amorphous indium gallium zinc oxide with an atomic ratio of In:Ga:Zn = 3:1:2, In atom (bonded to 6 O; 3.90 Å from the defect) at an O vacancy (charge +2; the missing O was bonded to 2 In and 1 Zn; nearest metals Zn at 2.2 Å, In at 2.3 Å, In at 2.4 Å, Zn at 2.7 Å and In at 3.0 Å) / DFT-r2SCAN (remark: not checked against measurements; a learned potential made the glass; includes a lasting rearrangement of the glass; without the cell's charged background, about 0.2 eV higher per unit of positive charge; with the core hole its sign may differ) / In 1s BE shift (initial state only) vs. mean In BE of the defect-free film -0.05 eV / initial-state chemical shift of the In 1s XPS binding energy from the same atom's defect-free value 0.30 eV
amorphous SiO2 on amorphous InGaZnO4 (model 2), In atom (bonded to 6 O at 2.05 to 2.33 Å; 4.0 Å from the defect's centre; 1.7 Å into the amorphous InGaZnO4 from the interface) at N on O's site with added H (charge +5; spin moment 1 μB; 0.9 Å into the amorphous InGaZnO4 from the interface) in a stack / r2SCAN ΔSCF on HSE06 geometries (remark: atoms' shifts narrowly missed their lab check; one small model of the interface; the mean of any spin-split line; includes a wider rearrangement of the stack; an unsure alignment; atoms move off their sites) / In 3d CLS vs. the same atom with the defect absent 1.13 eV
2H-phase MoTe₂ (P63/mmc) with 2.08% O-for-Te substitution (dopant concentration 5.4×10²⁰ cm⁻³), ordered uncharged dopants in a bulk layered crystal, r2SCAN+rVV10-optimized lattice of the undoped material, spin-orbit effects ignored / LAK on r2SCAN+rVV10 geometries (remark: not checked against measurements) / doping-induced shift of the lowest level of the split conduction band edge 0.018 eV / spectral weight of the lowest sublevel of the split CBM 66 % / dopant-induced shift of the second-lowest CBM sublevel 0.091 eV / spectral weight of the second-lowest sublevel of the split CBM 27 %
threefold-coordinated Ge atom with one dangling bond and three O neighbours, near the interface between GeO₂ and Ge(001), 3.7 Å into the amorphous GeO2 from interface 2, total charge 0, reaction: Ge• + H2O → Ge-OH + H / DFT-r2SCAN (remark: one path at one site in one model; the released atom ends up bonded, not free; not checked against measurements) / activation energy for the reverse reaction, E_a,r 1.56 eV
Ni-site Mn at the (111) twin boundary in NiSi (MnP structure type), 1 solute atom per 1.14 nm² / DFT-PBEsol (remark: not checked against measurements) / ΔE_seg for the lowest-energy segregation site, bulk NiSi substitutional reference (negative = attractive) 0.01 eV
In-adatom-stabilized clean InN(0001)-(2×2) surface, reaction Zn(C2H5)2(g) → ZnC2H5* + C2H5* (dissociative adsorption; ZnC2H5 goes to the In rest atom and C2H5 to the In adatom) at an adatom and the nearest rest atom (bare In and bare In), 1.30 nm² surface cell / HSE06-D3(BJ)//r2SCAN+rVV10 (remark: not checked against measurements) / overall reaction energy, from the separated reactants to the product -1.87 eV
α-cristobalite SiO2(101) with 4.9 Cl per nm², etch step (*O)SiCl3 + HF(g) → *OH + SiCl3F(g) (HF breaking the last Si-O back bond; once the site has reacted with 2 HCl), 1.63 nm² cell / RPBE//r2SCAN+rVV10 (remark: not checked against measurements) / E_ads of the reactant (negative if bound) 0.25 eV / reaction energy ΔE_r (free reactants → free products) -0.98 eV / rxn energy (sep. reactants → sep. products, best site found) -1.03 eV / E(adsorbed products) − E(separated reactants) -0.65 eV / desorption energy E_des of the volatile product -0.34 eV
argutite (germanium oxide), Ag dopant on a Ge site, N↑ − N↓ equivalent to 1 μB at q = 0 and 2 μB at q = -1 / DD-r2SCAN (remark: such barriers missed their lab check, and real ones can be far lower) / classical barrier for electron capture at charge state 0 (configuration-coordinate diagram) 1.02 eV / Marcus barrier for electron capture in charge state 0 1.31 eV / non-radiative hole-capture barrier by Marcus theory, starting from charge state -1 0.18 eV
ionizing electron–Mn(NH₂)(CO)₃ collision in the gas phase that yields the Mn(CO)₃ cation, a neutral NH₂ fragment and 2 free electrons / B2GP-PLYP-D3(BJ)//ωB97X-D3(BJ) (remark: not checked against measurements) / thermodynamic energy threshold E_thr at 0 K 10.74 eV
bare diamond(100), with symmetric dimers (2×1), Cl atom (in C2H6ClSi; bonded to Si) of reacted SiMe3Cl (split into C2H6ClSi (on C) and CH3 (on C)), coverage 0.99 per nm² / r2SCAN on r2SCAN+rVV10 geometries (remark: other products may be lower) / Bader effective charge of chlorine in the ground state -0.75 e / QTAIM charge of Cl in the presence of the core hole, including the hole's charge -0.01 e / extra electrons in the adsorbate's Bader volumes with the core hole relative to the ground state (overestimate of charge transfer) 0.19
monoclinic hafnium dioxide, vacancy-H pair (V_O–Hᵢ), O site in a shell of 3 Hf, mean radius 2.08 Å, charge states 0 and -1 with net moments of 1 μB and 0 μB respectively, the -1 state being metastable / DFT-r2SCAN (remark: one charge is never the lowest (negative U); one vibration describes it poorly; from an extrapolated curve; such values missed their lab check) / Huang-Rhys parameter for charge state -1, from the relaxed geometry of charge state 0 14
gas-phase abstraction Pt(MeCp)(CH3)3 + O → Pt(MeCp)(CH2)(CH3)2 + OH / ωB97X-D3(BJ) / net atomic charge of Pt in the first product by Hirshfeld partitioning 0.49 e / distance between the newly bonded O and H atoms in the second product 0.98 angstrom / Mayer bond order between the newly bonded O and H atoms in the second product 0.99 / q(O) (Hirshfeld, second product) -0.17 e
bare Pt(111) slab, Si atom (bonded to 3 C and Cl) of intact adsorbed SiMe3Cl, coverage = 0.94/nm2 / RPBE ΔSCF on r2SCAN+rVV10 geometries (remark: not checked against measurements; at best metastable, as a reacted form is lower) / BE(Si 2p3/2) + Φ(adsorbate-free surface) − BE(Si 2p3/2, Si bonded to 3 C and Cl in SiMe3Cl gas) -0.60 eV
Ir(C₂H₅)(CO)₃* dissociation into Ir(CO)₃* and C₂H₅* on Ir(111) / rev-vdW-DF2 (remark: this method missed its lab check; a ligand is bound by another atom than usual) / activation energy from the adsorbed reactant 1.05 eV
boron nitride (BN) (P6₃mc, hexagonal), hexagonal wurtzite, shear plane (101̄0), shear direction [1̄21̄0], cell otherwise free to deform / DFT-r2SCAN / relative volume change at 21% shear strain 2.3 % / relative volume change at 22.8% shear strain 3.0 % / relative volume change at 23.6% shear strain 3.7 %
bare Co(0001), ordered monolayer of the phosphonic acid C6H6F9O3P (R-PO(OH)2 → RPO3H* + ½ H2, R = 1H,1H,2H,2H-perfluorohexyl), 3.17 molecules per nm², 1 per cell / r2SCAN+rVV10 on rev-vdW-DF2 geometries (remark: not checked against measurements; uncertain by about 0.2 μB) / ΔM_spin of the FM slab upon adsorption 0.6 μB per molecule